CaCo2CO [Fmmm]
functional: GGA-PBE
maximum first-shell bond length around calcium: 3.075 angstrom

Ca3NAs [Pnma], +1.5% biaxial strain in the (010) plane
functional: GGA-PBEsol
maximum first-shell bond length around calcium: 2.410 angstrom
relative change in the (010) interplanar spacing: -0.690 %

CaCl2-type calcium bromide
functional: GGA-PBEsol
maximum first-shell bond length around calcium: 2.890 angstrom

CaMgHfGe2 [Cmmm]
functional: GGA-PBEsol
maximum first-shell bond length around calcium: 3.261 angstrom

CaZn4Cu [Cmmm], +0.75% biaxial strain in the (001) plane
functional: GGA-PBEsol
maximum first-shell bond length around calcium: 3.360 angstrom
relative change in the (001) interplanar spacing: -0.345 %